Computed values

Formula; Space group; experimental value; Method; Formation energy [eV/atom]
Ta5Ge4; I4/m; -; r²SCAN; -0.11
Ti2Nb2Pt5; I4mm; -; r²SCAN; -0.81
La2PS; R-3m; -; r²SCAN; -2.19
Hf3Ir2ZnSb4; I-42d; -; r²SCAN; -0.49
Cs2CuGaAs2; Ibam; -; r²SCAN+rVV10; -0.47
Mn2Co2NiRhSn2; R3m; -; r²SCAN; -0.30
Ni3IrO8; P2/m; -; r²SCAN; -0.88
rubidium oxide (Rb2O); P-3m1; Rb2O (antifluorite, Fm-3m): formation enthalpy -1.14 eV/atom (298 K); r²SCAN+rVV10; -1.06
CaAl2S4; P-3m1; -; r²SCAN; -1.52
Fe4RhPt4B; P1; -; r²SCAN; -0.15
Cs3Ta18W12Sn2Sb4; C2/m; -; r²SCAN+rVV10; -0.14
TaOsB; Pnma; -; r²SCAN; -0.45
ZnMo2O7; P2_1/c; -; r²SCAN; -2.00
Zr8O15H2; Pmm2; -; r²SCAN; -3.34
LaFe2P2; I4/mmm; -; GGA-PBEsol; -1.08
WAs2S2; Pc; -; r²SCAN+rVV10; -0.53